formula & system & theory & remark & quadrupole coupling C_Q of ⁷¹Ga [MHz] \\
\hline
amorphous In-Ga-Zn oxide (In:Ga:Zn = 1:4:1) & Ga atom (bonded to 4 O; 3.98 Å from the defect) at interstitial H (charge +1; as a hydroxyl; nearest metals Zn at 2.5 Å, Ga at 2.5 Å, Ga at 2.6 Å, Zn at 2.6 Å and Ga at 2.7 Å) & HSE06 on r²SCAN geometries & such values missed their lab check; a learned potential made the glass & 12.8 \\